D022 vanadium trialuminide (No. 139), lead dopant on an aluminum site (Pb$_{\mathrm{Al}}$) (site 1 of 2), 1/27 substitution by PBEsol -> ΔE$_{sub}$ 2.3 eV
c-hafnium(IV) nitride, bismuth dopant on a hafnium site (Bi$_{\mathrm{Hf}}$), 1/12 substitution by HSE06 (remark: doubtful: it includes the strain energy of another functional's geometry) -> ΔE$_{sub}$ 8.8 eV
C$_{2}$TiV$_{2}$, slab cut parallel to the (11$\bar{2}$0) plane, thickness ≈ 7 Å, indices referred to the ordered cell, Cr substituted for the outermost Ti by LDA -> total magnetic moment per atom 0.1 Bohr magnetons per atom
SnY$_{6}$Zn$_{5}$ (No. 12) by optB86b-vdW -> density of states within about 0.4 eV of the Fermi energy 0.776 states/eV per atom
Zr3GeS2Se6 (P1) by LDA (VWN) (remark: doubtful: it includes the strain energy of another functional's geometry) -> mixing enthalpy with respect to P$\bar{1}$ Zr$_{2}$SSe$_{3}$ and P$\bar{1}$ Ge$_{2}$SSe$_{3}$ 54.05 meV atom⁻¹
WPtAl (I-4m2), neutral C interstitial, 24-atom cell by r²SCAN+rVV10 -> density of states within about 0.4 eV of the Fermi energy 0.469 states/eV per atom
BBaIr$_{2}$P (No. 107), aluminum dopant on a boron site (Al$_{\mathrm{B}}$), 1/5 substitution by r2SCAN -> ΔE$_{sub}$ -0.3 eV
(110)-oriented full-Heusler AlMn$_{2}$Ti surface, 6.2 Å thick layer by r2SCAN (remark: doubtful) -> work function φ 4.3 eV